Simulation summary

tetragonal CoIrLaSi2 [I-4m2], Zn replacing Co, 1 out of 5 by DFT-r2SCAN => substitution energy 0.9 eV
tetragonal Al6AuBa [P4/mmm], neutral vacancy on the Al sublattice (9-fold site), 32-atom host supercell by r2SCAN+SOC => density of states within about 0.4 eV of the Fermi level 0.272 states/eV per atom
monoclinic Ba3S5SnSr [Cm] by DFT-PBEsol (remark: doubtful: the cell and its end members may not have kept one structure) => energy of mixing from Sr4SnS5 and Ba4SnS5 in the I4/m structure 6.987 meV/atom
trigonal NbPtS6Sn [P3m1], Ta replacing Pt, 1 out of 4 by rVV10 => substitution energy -1.2 eV